First-principles data

1. InAlNSb in P3m1, -2% [0001] uniaxial strain: PET-OMat-S (machine-learned potential) lowest zone-center optical phonon frequency (negative if imaginary) 59.47 cm⁻¹